DFT results

GaGeO3 (P-31m) by HSE06 with spin-orbit coupling where it matters, at 300 K → density-of-states mass of the electrons in HSE06 0.30 mₑ
Ag2CdSnTe4 (I-4), no spin by HSE06+D3 → calculated band gap 0.9 eV
K2MgSnTe4 (I-42m), (110) surface by DFT (r2SCAN) → surface energy 0.2 J/m2
Ca3MgTe4 (Cmmm) by hybrid DFT (HSE06) → calculated band gap 2.2 eV
PbSnTe2 (R-3m), interstitial Li by the study of a defect (r²SCAN+rVV10, against HSE06's band edges) → defect's formation energy in mid-gap, under the growth that favours it 0.78 eV, interstitial's formation energy in mid-gap, from its element -0.71 eV
HfTaPd6 (P6_3/mmc), (20-21) surface plane by DFT (r2SCAN) → surface energy 2.0 J/m2
ScRh4In3 (I4/mmm) by DFT (r2SCAN) → formation energy -0.7 eV/atom
half-Heusler MgNiSb (F-43m), (100) surface plane, no spin by DFT (r2SCAN) → work function 4.0 eV
NiAs-type TiAs (P6_3/mmc), (10-12) surface plane by DFT (r2SCAN) → surface energy 1.4 J/m2
Cr4Al13Si4 (F-43m) by DFT (r2SCAN) → shear modulus 81 GPa, Young's modulus 198 GPa
Mg2Ga2Se4S (P-3m1) by r²SCAN+rVV10 → volume 22 Å³/atom
CuGeAsTe (Pmn2_1) by r²SCAN+rVV10 → volume 24 Å³/atom
Ba3MgIr2O9 (P63/mmc) by DFT (r2SCAN) → volume 14 Å³/atom
Sr3Ga3Ge2NbO14 (P321) by DFT (r2SCAN) → formation energy -2.6 eV/atom
Sm16OsZn7Sb32 (I-42m) by r²SCAN+rVV10 → volume 27 Å³/atom
Sr3Lu4O9 (R3), site: Sr1 by r²SCAN+U, at the ground state's structure → estimated depth of Ce³⁺'s 5d level below the conduction band 0.36 eV